First-principles data

| Crystal | Space group | Case | Method | Result |
|---|---|---|---|---|
| ZnCu2GeS3Te | Cm, monoclinic | - | r²SCAN | a 7.785 Å; lattice parameter b 7.658 Å; unit-cell parameter c 6.695 Å |
| beta-Sr2SiO4 | - | substitutional Mg on the Si site, 1 in 4 | HSE06 | a 5.757 Å; lattice parameter b 7.230 Å; unit-cell parameter c 10.96 Å; mean distance between the dopant and its 4 nearest neighbours 1.909 Å; change in cell volume per atom 3.955 % |
| CuLi5O4 | C2/m, monoclinic | - | HSE06 | a 4.604 Å; lattice parameter b 9.147 Å; unit-cell parameter c 4.589 Å; crystallographic density Dx 2.886 g/cm3; mean NN distance 1.883 Å; interaxial angle β in the conventional cell 105.0 degrees |
| Ga3P2As | P3m1, trigonal | substitutional Si on the Ga site (site 4 of 6), 1 in 18 | r²SCAN | a 3.895 Å; unit-cell parameter c 19.21 Å; mean distance between the dopant and its 4 nearest neighbours 2.317 Å; change in cell volume per atom -0.125 % |
| Ni3Pt3FeMn | Pmmm, orthorhombic | - | PBEsol | a 3.657 Å; lattice parameter b 3.718 Å; unit-cell parameter c 7.457 Å; crystallographic density Dx 14.28 g/cm3; mean NN distance 2.557 Å; mean separation ⟨d⟩ between platinum and its 12 closest neighbors 2.634 Å |
| ordered AlAs0.25Sb0.75 | I-42m, tetragonal | substitutional Zn on the Al site (site 1 of 2), 1 in 16 | r²SCAN | a 6.027 Å; unit-cell parameter c 24.32 Å; mean distance between the dopant and its 4 nearest neighbours 2.605 Å; change in cell volume per atom -0.289 % |
| HgCd5S3Se3 | P3m1, trigonal | substitutional Ga on the Hg site, 1 in 4 | r²SCAN | a 4.254 Å; unit-cell parameter c 20.76 Å; mean distance between the dopant and its 4 nearest neighbours 2.461 Å; change in cell volume per atom -0.304 % |
| Pd9Y2Te | P4/mmm, tetragonal | substitutional In on the Pd site (site 2 of 4), 1 in 36 | r²SCAN | a 4.078 Å; unit-cell parameter c 12.36 Å; mean distance between the dopant and its 12 nearest neighbours 2.937 Å; change in cell volume per atom 0.782 % |
| ordered Mg0.5Cd0.5S | Pmmn, orthorhombic | substitutional Se on the S site (next to 4 Cd and 2 Mg), 1 in 16 | r²SCAN | a 3.785 Å; lattice parameter b 5.346 Å; unit-cell parameter c 7.598 Å; mean distance between the dopant and its 6 nearest neighbours 2.741 Å; change in cell volume per atom 0.943 % |
| Mo2W2S5Te3 | Pm, monoclinic | - | r2SCAN+rVV10 | a 5.709 Å; lattice parameter b 3.301 Å; unit-cell parameter c 13.18 Å |
| NiHfP | P6_3/mmc, hexagonal | - | r²SCAN | a 3.699 Å; unit-cell parameter c 7.216 Å; crystallographic density Dx 10.41 g/cm3; mean NN distance 2.356 Å; min. internuclear distance 2.136 Å |
| Co2Ta | Fd-3m, cubic | substitutional Cr on the Co site, 1 in 16 | PBEsol | a 6.655 Å; mean distance between the dopant and its 6 nearest neighbours 2.314 Å; change in cell volume per atom 0.523 % |